Simulation summary

Crystal & Symmetry & System & Functional & Remark & Result \\
\hline
gas-phase ligand exchange WO2Cl2 + (CH3)2NNH2 → WO2(CH3N(CH3)NH)Cl + HCl & - & - & transition-state theory with Eckart tunneling on PW6B95-D3(BJ)//ωB97X-D3(BJ) & the same calculation in ωB97M-V missed its lab check on rates & log₁₀ of the second-order rate constant (cm³ molecule⁻¹ s⁻¹) in the infinite-pressure limit at 100 °C -17.4; log₁₀ of the second-order rate constant (cm³ molecule⁻¹ s⁻¹) in the infinite-pressure limit at 200 °C -17.0; log₁₀ of the second-order rate constant (cm³ molecule⁻¹ s⁻¹) in the infinite-pressure limit at 300 °C -16.7; log₁₀ of the second-order rate constant (cm³ molecule⁻¹ s⁻¹) in the infinite-pressure limit at 400 °C -16.5 \\
aqueous SnF$_{3}$-OSn(OH)$_{3}$ + HF + H$_{3}$O⁺ reaction (Sn–O cleavage, SnO$_{2}$ cluster model) & - & route starting with metal binding of the new group, in 1 M pre-associated etchant with 3 extra explicit solvent waters & B3LYP-D4/C-PCM & this method missed its lab check; the metal has fewer neighbors than in many solids, so may react far more easily than its film; the metal may hold too few waters; ωB97M-V's barriers on metals are below measured ones; forms with a further bridge, which can be much lower, were left out & free energy difference at 25 °C between the two points that fix the ωB97M-V barrier (upper minus lower) 74.8 kJ mol⁻¹ \\
amorphous indium gallium zinc oxide with an atomic ratio of In:Ga:Zn = 1:2:1 & - & Zn atom (neighbours O at 1.92, 1.93 and 1.95 Å; H at 1.71 Å; nearest metal Ga at 3.12 Å; 1.71 Å from the defect) at an O vacancy holding one H (charge +1; as H on metal; the missing O was bonded to 2 In, 1 Ga and 1 Zn; nearest metals Zn at 2.0 Å, In at 2.2 Å, In at 2.3 Å, Ga at 2.5 Å and In at 3.3 Å) & r²SCAN ΔSCF & not checked against measurements; a learned potential made the glass; without the cell's charged background, about 0.2 eV higher per unit of positive charge & XPS chemical shift ΔE$_{b}$ of the Zn 2p level relative to its mean in the defect-free film 0.10 eV \\
CuCl(110) & - & reaction Cu* + Cl* + HI(g) → Cu vacancy + CuI(g) + HCl(g) at a top Cu atom (originally bonded to 3 Cl), 1.60 nm² cell & HSE06-D3(BJ)//r²SCAN+rVV10 & r2SCAN+rVV10 missed its lab check on which materials etch; the whole slab distorted, so it may not be the real surface & overall ΔE per removed atom 2.45 eV \\
HfZrO$_{4}$ & Pc & $\mathrm{N_{O}}$-$\mathrm{N_{O}}$ associate, polar orthorhombic phase, Hf and Zr in alternate (001) planes, charge +3, spin 1/2, on the O site with 2 Hf and 1 Zr at a mean 2.11 Å and the O site with 2 Hf and 2 Zr at a mean 2.19 Å, about C1 symmetry, nucleus: O with 2 Hf at 2.04 to 2.15 Å and 1 Zr at 2.18 Å, 2.61 Å from the atom with the most spin & HSE06 & - & site-projected net spin of p character (PAW sphere) 0.019 electrons \\
bilayer of GaSe-type GaInSe2 (Se-Ga-In-Se from the bottom) midway between AbbA BaaB and AbbA CbbC stacking & - & sites labeled bottom to top, uppercase for anions and lowercase for cations & HSE06-D3(BJ) on r²SCAN+rVV10 geometries & not checked against measurements & electrostatic potential jump from the vacuum below to the vacuum above -490.8 mV \\
c-BN & - & $\mathrm{S_{N}}$-$\mathrm{H_{i}}$ associate, charge +1, spin 1/2, about Cs symmetry, nucleus: N with 4 B at 1.52 to 1.58 Å, 3.92 Å from the atom with the most spin & PBEsol on HSE06 geometries & this charge is never the stable one & ¹⁴N isotropic hyperfine coupling constant 9.74 MHz; ¹⁴N dipolar HFCC A$_{dip}$ (A∥ = A$_{iso}$ + 2A_dip) 0.67 MHz; e²Qq/h (¹⁴N) -0.50 MHz; atomic spin population (Voronoi partitioning) 0.014 electrons \\
ZB GaAs & - & $\mathrm{C_{As}}$-$\mathrm{V_{As}}$ associate, charge -1, spin 1/2, about C1 symmetry, nucleus: As with 4 Ga at 2.44 to 2.51 Å, 2.48 Å from the atom with the most spin & DD-PBE0 on HSE06 geometries & this charge is never the stable one & ⁷⁵As NQCC 38.9 MHz; atomic spin population (Voronoi partitioning) 0.060 electrons \\